Ti4C2SbP [P-6m2, hexagonal] by r2SCAN+SOC => D(E) averaged from about 0.4 eV below to about 0.4 eV above E_F 0.482 states/eV per atom
Cu2GeTe3 [Cc], neutral Te vacancy (site 3 of 3), 36-atom cell by HSE06 => D(E) averaged from about 0.4 eV below to about 0.4 eV above E_F 0.058 states/eV per atom
BaCaGa [P4/nmm, tetragonal] by LDA => D(E) averaged from about 0.4 eV below to about 0.4 eV above E_F 1.237 states/eV per atom
Ru7Ir5 [P3m1] by r²SCAN => D(E) averaged from about 0.4 eV below to about 0.4 eV above E_F 0.838 states/eV per atom
Hf3TiBi2P2 [P3m1, trigonal], O dopant on a P site (O_P) (next to 3 Hf and 3 Ti), 12.5% O substitution by r2SCAN+SOC => D(E) averaged from about 0.4 eV below to about 0.4 eV above E_F 0.353 states/eV per atom
ZrRuSi [Cc, monoclinic], neutral Zr monovacancy (V_Zr) (9-fold site), cell size N_atoms = 36 by vdW-DF3-opt1 => D(E) averaged from about 0.4 eV below to about 0.4 eV above E_F 0.438 states/eV per atom
Ti5TaIr2 [P-4m2, tetragonal], neutral Ti monovacancy (V_Ti) (site 2 of 2), cell size N_atoms = 32 by optB86b-vdW => D(E) averaged from about 0.4 eV below to about 0.4 eV above E_F 1.173 states/eV per atom
Se [Pm-3m] by MS-B86bl => D(E) averaged from about 0.4 eV below to about 0.4 eV above E_F 0.502 states/eV per atom
Nb3MoS7Se [R3m, rhombohedral], neutral Nb monovacancy (V_Nb) (site 3 of 3), cell size N_atoms = 36 by GAM => D(E) averaged from about 0.4 eV below to about 0.4 eV above E_F 0.481 states/eV per atom
Pd2Cu2Sn [C2/m, monoclinic], Pt dopant on a Pd site (Pt_Pd), 1 in every 12 substituted by HSE06 => D(E) averaged from about 0.4 eV below to about 0.4 eV above E_F 0.292 states/eV per atom
Rh4Sn5 [Fmmm, orthorhombic], neutral Rh monovacancy (V_Rh) (site 3 of 3), cell size N_atoms = 36 by r²SCAN => D(E) averaged from about 0.4 eV below to about 0.4 eV above E_F 0.407 states/eV per atom
ZrFeRhGa [F-43m, cubic], neutral Zr-on-Ga antisite (Zr_Ga), cell size N_atoms = 32 by LDA => D(E) averaged from about 0.4 eV below to about 0.4 eV above E_F 0.483 states/eV per atom
Sr4Ag [Fmmm] by LDA => D(E) averaged from about 0.4 eV below to about 0.4 eV above E_F 1.090 states/eV per atom
Sr3YPd4 [Cm] by r²SCAN => D(E) averaged from about 0.4 eV below to about 0.4 eV above E_F 0.373 states/eV per atom, mixing enthalpy with respect to Cmcm YPd and Cmcm SrPd 31.66 meV/atom
ScFeAl5 [P4/mmm], Mo substituting for Fe, 1 in 4 by optB88-vdW => D(E) averaged from about 0.4 eV below to about 0.4 eV above E_F 0.476 states/eV per atom
1T-NbSe2 [P-3m1, trigonal], Sc dopant on a Nb site (Sc_Nb), 25% Sc substitution by LDA => D(E) averaged from about 0.4 eV below to about 0.4 eV above E_F 0.481 states/eV per atom
Ba2SrRuO6 [I4/m, tetragonal], N dopant on an O site (N_O) (6-fold site), 1 in every 24 substituted by HSE06 (remark: not the ground state) => D(E) averaged from about 0.4 eV below to about 0.4 eV above E_F 0.020 states/eV per atom, total spin magnetic moment of the cell 7 μ_B, largest single-site spin moment (m_max) 1.183 μ_B
HfNi4Au [F-43m, cubic] by r2SCAN+rVV10 => D(E) averaged from about 0.4 eV below to about 0.4 eV above E_F 0.677 states/eV per atom
Ca2Pt4ZnSn3 [P-4m2, tetragonal] by SG4 => D(E) averaged from about 0.4 eV below to about 0.4 eV above E_F 0.519 states/eV per atom
Zr2ZnO [Cmcm, orthorhombic] by r²SCAN => D(E) averaged from about 0.4 eV below to about 0.4 eV above E_F 0.482 states/eV per atom, Hill shear modulus 73.61 GPa, E_VRH 189.4 GPa, Poisson's ratio ν_H in the Hill approximation 0.287, longitudinal wave speed c_L in a polycrystal 5.884 km s⁻¹, speed of sound (shear waves, polycrystal) 3.218 km s⁻¹
La2Zn4SnGe3 [P-4m2, tetragonal], neutral La monovacancy (V_La), cell size N_atoms = 30 by r2SCAN+D3(BJ)-ATM+SOC => D(E) averaged from about 0.4 eV below to about 0.4 eV above E_F 0.222 states/eV per atom
Pd2NiSe4 [Imma, orthorhombic] by r2SCAN+rVV10 => D(E) averaged from about 0.4 eV below to about 0.4 eV above E_F 0.509 states/eV per atom
Sr5BiAs2 [Fmmm, orthorhombic], Si dopant on an As site (Si_As), 1 in every 8 substituted by r2SCAN+rVV10 => D(E) averaged from about 0.4 eV below to about 0.4 eV above E_F 0.298 states/eV per atom
PtSeTe [P3m1, trigonal], Fe dopant on a Pt site (Fe_Pt) (site 2 of 4), 25% Fe substitution by LDA (VWN) => D(E) averaged from about 0.4 eV below to about 0.4 eV above E_F 0.609 states/eV per atom, spin polarisation in the vicinity of the Fermi level -22.55 %, total spin magnetic moment of the cell 2.428 μ_B, largest single-site spin moment (m_max) 2.365 μ_B
Ta2WMo5N8 [P3m1, trigonal], Bi dopant on a Mo site (Bi_Mo) (site 2 of 5), 20% Bi substitution by GGA-PBEsol => D(E) averaged from about 0.4 eV below to about 0.4 eV above E_F 0.402 states/eV per atom
BaMoO3 [P63/mmc], Sc substituting for Mo, 1 in 8 by r²SCAN => D(E) averaged from about 0.4 eV below to about 0.4 eV above E_F 0.381 states/eV per atom
Y8Ge5Sn [I-4, tetragonal], neutral Ge monovacancy (V_Ge) (site 1 of 2), cell size N_atoms = 28 by BEEF-vdW => D(E) averaged from about 0.4 eV below to about 0.4 eV above E_F 0.651 states/eV per atom
Ba6PdN [C2/m], Pb substituting for Pd, 16.7% Pb by HSE06 => D(E) averaged from about 0.4 eV below to about 0.4 eV above E_F 0.820 states/eV per atom
A15 Nb3Ir, vanadium dopant on an Ir site, 1 in every 8 substituted by optB88-vdW => D(E) averaged from about 0.4 eV below to about 0.4 eV above E_F 0.822 states/eV per atom
CuGaSn2O6 [R3, rhombohedral], neutral Ga-on-Cu antisite (Ga_Cu), cell size N_atoms = 40 by GGA-PBEsol (remark: doubtful: the average over energy may be far from the value at the Fermi level itself, and can even change the other way) => D(E) averaged from about 0.4 eV below to about 0.4 eV above E_F 0.161 states/eV per atom
TaNb2ReS8 [Imm2, orthorhombic], P dopant on a S site (P_S) (site 3 of 4), 1 in every 16 substituted by rev-vdW-DF2 => D(E) averaged from about 0.4 eV below to about 0.4 eV above E_F 0.406 states/eV per atom
Nb5V [C2/m, monoclinic], Hf dopant on a Nb site (Hf_Nb) (site 3 of 3), 1 in every 20 substituted by r²SCAN => D(E) averaged from about 0.4 eV below to about 0.4 eV above E_F 1.376 states/eV per atom